| Formula | Space group | Functional | Remark | Rb2NaInF6–K2NaInF6 mixing energy (Fm-3m endmembers as reference) [meV atom⁻¹] |
|---|---|---|---|---|
| InNaRbKF6 | F-43m | DFT (PBEsol) | doubtful: the cell and its end members may not have kept one structure | 0.634 |